Simulation summary

Compound	Space group	System	Theory	Result
cubic ordered Sn0.625Si0.375	P-43m	-	PET-OMat-S (machine-learned potential)	G_VRH 30.53 GPa; modulus of elasticity (Hill average) 75.02 GPa; maximum phonon frequency at Γ (simulation cell) 316.5 cm^-1; ΔE_mix vs. Fd-3m Si and Fd-3m Sn 145.4 meV/atom
trigonal NbWSe2Te2	P3m1	vanadium-on-W substitution, 1 in 4	rev-vdW-DF2	substitution energy -0.55 eV
orthorhombic MnSiN2	Pna2_1	Sb-on-Si substitution, 1 in 8	LDA	total magnetization of the cell 1 Bohr magnetons; maximum local spin moment 4.430 Bohr magnetons
monoclinic TiBr2Cl2	C2	-	LDA	average electron effective mass 2.93 m_e
orthorhombic CoNi3Si8	Cmmm	neutral Si interstitial, 24-atom cell	WC	DOS within ~0.4 eV of E_F 0.289 states/eV per atom
CdCr2Se4	I41/amd	-	PBEsol	maximum local spin moment 2.951 Bohr magnetons
rhombohedral PbCdTe2	R-3m	-	RPBE	computed ε(lowest unoccupied) − ε(highest occupied) 0.000 eV
P-AuBr	-	two-dimensional structure, 3 layers	HSE06@PBE	IP 5.74 eV